Formula & System & Theory & Remark & O 1s BE shift vs. mean O BE of the defect-free film [eV] \\
\hline
low-density a-InGaZnO$_4$ model with ρ = 4.75 g·cm⁻³ & O atom (neighbours Ga at 1.82 Å (which has 4 O), In at 2.19 Å (5 O), In at 2.22 Å (5 O)), melt-quench model no. 4, without defects & LAK ΔSCF on r2SCAN geometries & not checked against measurements; a learned potential made the glass & -0.55 \\